Calculated properties

aqueous cleavage of the Si-O bond of Si(OH)3-OH by OH⁻ with N(CH3)4⁺, associative mechanism, 3 additional explicit waters, preformed etchant complex at 1 mol/L | r2SCAN-D4/SMD//B3LYP-D4 (remark: this method missed its lab check) | effective activation Gibbs energy at 25 °C (maximum rise above the lowest preceding minimum, reactants included): 51.1 kJ/mol | common logarithm of the transition-state theory (TST) rate per bond per second with 1 molar pre-associated etchant at 25 °C: 3.8
a-GaZnO (Ga:Zn = 1:1), Zn atom (with a share of the trapped electrons; neighbours O at 1.99, 2.02 and 2.02 Å; nearest metal Ga at 2.62 Å; 1.97 Å from the defect) at an O vacancy with one H 2.2 Å away (charge -1; as H on metal; the missing O was bonded to 1 Ga and 3 Zn; the metals nearest to the vacant site are Ga at 1.5 Å, Zn at 1.7 Å, Zn at 1.8 Å, Zn at 2.0 Å and Ga at 3.3 Å) | LAK on r2SCAN geometries (remark: such values missed their lab check; a learned potential made the glass; metals trap two of the electrons) | C_Q(⁶⁷Zn): 21.0 MHz | electric-field-gradient (EFG) asymmetry η: 0.46
insertion MoBr4(g) + SiH2(g) → Mo(SiH2Br)Br3(g) | ωB97X-D3(BJ) | internuclear distance R(Mo-Br) of the ruptured bond in the reaction product: 3.75 Å | Mayer bond order of the broken Mo-Br bond in the product: 0.06 | new Mo–Si bond length in the product: 2.44 Å | Mayer bond index for the Mo-Si bond formed in the product: 1.03 | new Si–Br bond length in the product: 2.22 Å | Mayer bond index for the Si-Br bond formed in the product: 1.10
W in Im-3m, cubic, periodically ordered alloy containing 1 Ta_W per 16 W lattice sites, uncharged W15Ta ordered cell, symmetry Pm-3m, pulled along [100] under uniaxial stress | DFT (PBEsol) (remark: not checked against measurements; earlier instabilities weren't tested) | theoretical tensile strength, taken at the first true-stress peak: 30.2 GPa | engineering strain corresponding to the ideal tensile strength: 15 %
a-InZnO (In:Zn = 1:5), O atom (bonded to 2 In and 2 Zn; 2.32 Å from the defect) at interstitial H (charge -1; as a hydroxyl; nearest metals Zn at 2.3 Å, Zn at 2.3 Å, Zn at 2.6 Å, In at 2.6 Å and In at 2.6 Å) | LAK on r2SCAN geometries (remark: such values missed their lab check; a learned potential made the glass; metals trap two of the electrons, and in HSE06 such forms are almost never as stable as charge +1) | ¹⁷O quadrupolar coupling constant C_Q: 2.09 MHz
a-GaZnO (Ga:Zn = 5:1), random atom, free of defects | LAK ΔSCF on r2SCAN geometries (remark: not checked against measurements; a learned potential made the glass) | mean core-level binding-energy shift ΔE_B of O 1s (6 sites bonded to 3 Ga and 1 Zn, zero at the O average of the defect-free film): 0.13 eV | Zn 2p ⟨ΔE_b⟩ over 16 sites (zero at the mean Zn binding energy of the film without defects): -0.06 eV | Zn 2p core-level shift (CLS) from the mean Zn 2p BE of the defect-free film, minimum across 16 sites: -0.57 eV | Zn 2p BE shift vs. the defect-free film's Zn mean (highest of 16 sites): 0.34 eV | dispersion (1 s.d.) of zinc 2p core-level shifts among 16 sites: 0.24 eV | average Zn 2p chemical shift for zinc bonded to 4 O (11 sites, relative to the mean zinc binding energy in the defect-free film): -0.07 eV
intermediate minimum along the reaction coordinate for Ga–O scission by HCl in the water-solvated Ga2O3 model cluster Ga(OH)F(H2O)-OGa(OH)2(H2O), 3 further explicit waters, etchant at 1 mol/L, its parts already together, a path on which the metal first binds the new group; at this point: with the bond whole and a new group other than water on the metal | ωB97M-V/SMD//B3LYP-D4 | bond order (Wiberg) of the Ga–O linkage to the departing fragment: 0.41 | bond order (Wiberg) of the new Ga–Cl linkage: 0.66
cubic Ir-Al compound IrAl in Pm-3m, cubic, W diffusion by exchange with a vacancy, occupying the Ir lattice site, associated with a missing Ir atom | optB86b-vdW on r2SCAN geometries (remark: not checked against measurements; may not be converged with the cell's size; a structure wasn't relaxed in its final electronic state) | E_b(solute–vacancy), with E_b > 0 for attraction: -0.30 eV
wet-etch step in which aqueous HF2⁻ breaks the Si-Sn bond of the SiGeSn cluster model SiH2(OH)-SnH3, 3 additional explicit H₂O, etchant at 1 mol L⁻¹, associative reaction path | DLPNO-CCSD(T)/CBS//B3LYP-D4 plus ωB97M-V/SMD solvation (remark: this method missed its lab check; the change with temperature is unreliable; rough, as its top isn't a saddle) | common logarithm of the transition-state theory (TST) rate per bond per second in 1 molar etchant at 80 °C: 4.6
cubic Au-Al compound AuAl2 in Fm-3m, cubic, interstitial Ar diffusion, via kick-out of Al by Ar, at the rate-limiting saddle point for 3D diffusion, Ar coordinated by 2 Au and 4 Al, host Al off-lattice | r2SCAN meta-GGA | ħω_min of the three Ar normal modes (frozen host): 9 meV | intermediate ħω of the three localized Ar modes in a rigid host lattice: 14 meV | highest of the three localised-mode energies of argon (frozen host): 37 meV
hafnium zirconium oxide (HfZrO4) in Pc, monoclinic, Zn_Hf, polar orthorhombic phase, Hf and Zr in alternate (001) planes, charge -1, spin 1/2, about C1 symmetry, nucleus: O with 2 Hf at 2.02 to 2.22 Å and 1 Zr at 2.17 Å, 2.59 Å from the atom with the most spin | DD-PBE0 on HSE06 geometries (remark: this charge is never the stable one) | ¹⁷O Fermi contact term: -13.5 MHz | ¹⁷O dipolar hyperfine coupling T (A∥ = a_iso + 2T): -13.9 MHz | ¹⁷O quadrupolar coupling constant C_Q: 1.83 MHz | Voronoi atomic spin population ρ: 0.080 electrons
Ge(111) whose top-layer Ge atoms each carry one F, etch step (*Ge)2GeF2 + Cl2(g) → (*Ge)GeClF2 + *GeCl (Cl2 breaking the Ge-Ge back bond; once the site has reacted with 1 F2), surface unit cell of 1.25 nm² | r2SCAN+rVV10 (remark: this method missed its lab check on barriers; a lower path may exist; an adsorbed atom starts beneath the surface; other bonds change too) | backward reaction barrier: 2.10 eV
Mg diffusion along the coincidence interface of Cu(111) with Si-terminated 3C-SiC(111), matched at 13:9 surface cells, rotated by 13.9°, SiC strained by -1.4% and -1.4% | r2SCAN meta-GGA (remark: this method missed its lab check; an idealized interface) | Mg_Cu–V_Cu pair migration barrier along [-101]: 0.94 eV | Mg_Cu–V_Cu pair migration barrier along [1-21]: 0.94 eV
ZrSiO4 in I41/amd, Cd on Si's site, with the pure elements as reservoirs | rev-vdW-DF2 with HSE06 band edges (remark: not converged with the cell's size; not checked against measurements) | defect formation energy with E_F halfway between the VBM and CBM: 8.76 eV | ground-state defect charge for E_F − E_V = E_g/2: -2 e
Mo2C in Pbcn, dissolved Ca, rich limits set by the pure elements or spontaneous vacancies, ignoring other compounds | PBEsol on r2SCAN geometries (remark: the same calculation in r2SCAN missed its lab check) | equilibrium activation energy Q for diffusion via Mo vacancies in the Mo-rich limit, measured from its lowest-energy site: 5.49 eV | equilibrium E_a for Mo-vacancy-assisted diffusion from the ground-state site, C-rich: 5.18 eV
baddeleyite-type HfO2, nearest-neighbor Al_Hf–Cu_i pair, charge +3, spin 1/2, about C1 symmetry, nucleus: O with 1 Al at 2.03 Å, 3 Hf at 2.22 to 2.70 Å and 1 Cu at 2.36 Å, 2.47 Å from the atom with the most spin | r2SCAN on HSE06 geometries | ¹⁷O quadrupolar coupling constant C_Q: -1.77 MHz | Voronoi atomic spin population ρ: 0.115 electrons
MgF2(110), ligand transfer F* + BCl3 → Cl* + BFCl2, which hands Cl to a top Mg atom (originally bonded to 5 F; already with 1 Cl in place of as many F), 1.58 nm² cell | r2SCAN+rVV10 | ΔZPE of activation from the adsorbed state: 0.00 eV | zero-point correction to the apparent activation barrier, measured from the separated reactants: 0.03 eV | zero-point correction to the adsorption energy before reaction: 0.03 eV
zinc-blende GeSi, Bi_Si, ordered model, q = +1 | r2SCAN + T-matrix (remark: not checked against measurements; the real, disordered material conducts heat much less well) | minimum resonant phonon-scattering frequency, sharp or broad, from the phase shifts δ(ω): 1.8 THz
cubic osmium silicide (OsSi) in Pm-3m, cubic, self-supporting film (orientation (110), thickness 0.62 nm), 3-atomic-layer film with current flowing along [1-10] at 300 K | PBEsol + non-self-consistent spin-orbit coupling on rescaled r2SCAN geometries (remark: not checked against measurements) | ballistic conductance normalised to width: 5.49 G₀/nm | G_ballistic/A: 0.682 ×10¹⁵ S/m² | ballistic conductance per area normalized to the bulk value: 1.99 | σ/σ_bulk in the constant relaxation time approximation with τ = τ_bulk: 1.28
reduced-density amorphous InGaZnO4 (ρ = 5.24 g cm⁻³), O atom (of a hydroxyl; neighbours Zn at 1.97 Å (which has 4 O), In at 2.12 Å (4 O), In at 2.49 Å (6 O); H at 0.975 Å; 0.97 Å from the defect) at interstitial H (charge +1; as a hydroxyl; nearest metals Zn at 2.4 Å, In at 2.6 Å, In at 2.9 Å, In at 3.1 Å and Ga at 3.2 Å), spectral broadening 1 eV, measured ZnO peak used as the energy calibration standard | r2SCAN with half a core hole (remark: such values missed their lab check; a learned potential made the glass) | oxygen K-edge XAS onset (0.25 Mb cross-section threshold): 533.36 eV | centroid energy of the O K-edge absorption spectrum between 528 and 548 eV: 539.97 eV | oxygen K-shell absorption peak energy E_p (only peak): 537.2 eV
amorphous Zr41Si11N48 with one Zr atom replaced by Ti, arithmetic mean over sites | RPBE on r2SCAN geometries (remark: not checked against measurements; a learned potential made the glass; sites were chosen for an easy hop of the host's atom) | defect-pair binding energy with a neighbouring V_Zr (positive: attractive, negative: repulsive): -0.11 eV | E_m into a neighbouring V_Zr: 1.59 eV | ΔE_a vs Zr self-diffusion, vacancy hop (barrier difference − binding): -0.12 eV
zinc-blende GaAs in F-43m, cubic, nearest-neighbor Ga_As–O_As pair, charge +1, C1 symmetry, local vibrational mode: the 2nd highest of 2 | PBEsol at r2SCAN's lattice (remark: the ground state's spin is unsure; the cell may be too small) | ω_harm (64-site cell, 1 k-point): 398 cm^-1
bare α-Al2O3(1-102), ordered monolayer of the sulfonic acid C6H6O3S (R-SO3H → RSO3* + H*, R = phenyl, H* on a surface anion), 2.74 molecules per nm², 2 per cell | rev-vdW-DF2 (remark: this kind of calculation missed its lab check; such changes were mostly too negative) | Φ_coated − Φ_uncoated (step in E_vac at zero band bending): -0.82 eV
NH3* → NH2* + H* step on the (111) facet of Rh precovered with 1.3 hfac per nm², 1.57 nm² cell, hfac: hexafluoroacetylacetonate | RPBE//rev-vdW-DF2 | forward activation barrier from the adsorbed reactant: 1.72 eV | E_TS − E(separately adsorbed products): 1.10 eV